DFT results

Q: What does ωB97M-V//ωB97X-D3(BJ) give for the homogeneous gas-phase protolytic reaction between Ta(CH₃)Cl₂F₂ and HF producing TaCl₂F₃ and CH₄ (remark: this method missed its lab check on transition metals' reaction enthalpies)?
A: The enthalpy change of the reaction at 298 K is -161.4 kJ/mol, the reaction Gibbs energy Δ_rG at 100 °C and 1 bar is -154.6 kJ/mol, the reaction Gibbs energy Δ_rG at 200 °C and 1 bar is -152.8 kJ/mol, the reaction Gibbs energy Δ_rG at 300 °C and 1 bar is -150.8 kJ/mol and the reaction Gibbs energy Δ_rG at 400 °C and 1 bar is -148.6 kJ/mol.

Q: What does rev-vdW-DF2 give for the reaction CoCl2* → CoCl* + Cl* on Al/Co-terminated CoAl(110) precovered with 17.6 Co per nm² (0.91 nm² cell) (remark: this method missed its lab check on clean surfaces' barriers; the barrier may be too high, as the path starts above the reactants' lowest state; the clean surface's value is doubtful)?
A: The E_TS(covered) − E_TS(clean), both relative to the gas phase is -0.60 eV.

Q: What does PBEsol on HSE06 geometries give for B on Si's site next to a vacancy of O in HfSiO4 in I41/amd (charge +2, spin 1/2, about Cs symmetry, nucleus: Hf with 7 O at 2.08 to 2.25 Å, 2.25 Å from the atom with the most spin) (remark: the isotropic part lacks core polarization)?
A: The ¹⁷⁷Hf Fermi contact hyperfine interaction is -12.0 MHz and the ¹⁷⁷Hf dipolar HFC A_dip (A∥ = A_iso + 2A_dip) is -0.80 MHz.

Task: estimate the HSE06-D3(BJ)//r²SCAN+rVV10 result for a neutral Te atom on Si's site in clean Si(001)-2×1 with its outermost two layers replaced by Ge (periodic surface cell, 2.36 nm²) (remark: r2SCAN+rVV10 missed its lab check; its electronic state is in doubt; may include the trapping of the dopant's carrier).
Answer: energy of the atom in the third layer between the dimer rows relative to the ninth layer -1.01 eV, segregation energy from the ninth to the fourth atomic layer (between the dimer rows), negative if favourable -0.74 eV and E_seg(9→6), negative = favourable -0.19 eV